PBEsol run on InGa4Al (C2/m), (010) surface, 9.6 Å film (remark: doubtful) finished: near-Fermi-level density of states (DOS, window half-width ≈ 0.2 eV) = 0.339 states/eV per atom